| Formula | Space group | Theory | Result | measured |
|---|---|---|---|---|
| SrCeV2O8 | P21/c | r2SCAN+U | density 4.72 g/cm³; energy above competing phases 22 meV/atom | - |
| ordered Zn6Ga0.5Al1.5Sb4Te5 | No. 1 | r2SCAN | density 5.25 g/cm³; energy above competing phases 37 meV/atom; cohesive energy 2.56 eV/atom | - |
| Sc3C4 | No. 85 | r2SCAN | density 3.62 g/cm³; energy above competing phases 67 meV/atom; cohesive energy 6.56 eV/atom; states at Fermi level 0.26 per eV per atom | - |
| GaVO4 | No. 13 | r2SCAN | density 3.45 g/cm³; energy above competing phases 19 meV/atom; cohesive energy 5.46 eV/atom | - |
| CuZn2AlTe4 | I-4 | r2SCAN+rVV10 | density 5.50 g/cm³; energy above competing phases 1 meV/atom; cohesive energy 3.11 eV/atom | - |
| CaBi2 | No. 63 | rev-vdW-DF2 | density 8.29 g/cm³; energy above competing phases -28 meV/atom; states at Fermi level 0.33 per eV per atom | - |
| Ge4Te5 | No. 164 | r2SCAN+rVV10 | density 6.31 g/cm³; energy above competing phases 27 meV/atom; cohesive energy 3.23 eV/atom; states at Fermi level 0.58 per eV per atom | - |
| rhombohedral BiFeO3 | No. 161 | r2SCAN+U+rVV10 | density 8.42 g/cm³; energy above competing phases -6 meV/atom | density 8.37 g/cm³ |
| ordered Cd2In0.5Ga0.5AsS2 | No. 8 | r2SCAN+rVV10 | density 5.04 g/cm³; energy above competing phases 19 meV/atom; cohesive energy 3.09 eV/atom | - |
| K4Cu3O2(BO3) | No. 81 | r2SCAN+U | density 3.12 g/cm³; energy above competing phases 52 meV/atom | - |
| monoclinic Gd2O3 | No. 12 | r2SCAN | density 8.32 g/cm³; energy above competing phases 21 meV/atom; cohesive energy 7.01 eV/atom | density 8.298 g/cm³ (monoclinic) |
| Hf5Ge3N | No. 193 | r2SCAN | density 12.44 g/cm³; energy above competing phases -44 meV/atom; cohesive energy 6.42 eV/atom; states at Fermi level 0.32 per eV per atom | - |
| Ir4BeSi2 | Pnma | r2SCAN | density 15.64 g/cm³; energy above competing phases 60 meV/atom; cohesive energy 6.57 eV/atom; states at Fermi level 0.19 per eV per atom | - |
| BeGaAlO4 | No. 62 | r2SCAN | density 4.70 g/cm³; energy above competing phases -11 meV/atom; cohesive energy 5.88 eV/atom | - |
| Tl2La4Ag4Te9 | C2/m | r2SCAN | density 6.65 g/cm³; energy above competing phases 0 meV/atom; cohesive energy 3.83 eV/atom | - |
| B1 CaPo | - | r2SCAN+rVV10 | density 6.02 g/cm³; cohesive energy 3.96 eV/atom | density 6.04 g/cm³ (halite type) |